Simulation summary

formula, symmetry, functional, remark, enthalpy of formation [eV/atom]
AlGa3O6, R3, MACE-MPA-0+D3(BJ) (machine-learned potential), -, -2.37
Hg6ZnSeTe6, R3m, optB88-vdW, -, -0.21
La2NiSi3, P-6m2, DFT-PBEsol, -, -0.75
Ru4HfTiSi4, P4/mmm, PET-OMat-S (machine-learned potential), -, -0.61
PtNi7Si4, Pmm2, SevenNet-0 (machine-learned potential), -, -0.55
Re2FeCu, Pmm2, vdW-DF-cx, doubtful: it includes the strain energy of another functional's geometry, 0.23
ordered Sc0.8In0.2N, R-3m, DFT (LDA), doubtful: it includes the strain energy of another functional's geometry, -1.84
NiIn3, Immm, DFT-r2SCAN, doubtful: it includes the strain energy of another functional's geometry, -0.07
Hf4CdSnC2, P-6m2, TPSS, doubtful: it includes the strain energy of another functional's geometry, -0.76
Pb6SSe2Te3, P3m1, PET-OMat-S (machine-learned potential), doubtful: it relaxed to a cell whose proportions differ from the given one's by over 8%, -0.33
VSiC2, P3m1, DFT-r2SCAN, -, -0.16
Sr2LuNbO6, P4/mmm, SevenNet-l3i5 (machine-learned potential), -, -2.99
NbPtSi2, Pmmm, AM05, -, -0.59
Ga2PBr, P-6m2, MACE-MPA-0 (machine-learned potential), doubtful: it includes the strain energy of another functional's geometry, -0.29
TlSbPF, R3m, SevenNet-0 (machine-learned potential), doubtful: it includes the strain energy of another functional's geometry, -0.75
TaSi3C2Ge2, P3m1, DFT (LDA), doubtful: it includes the strain energy of another functional's geometry, 0.15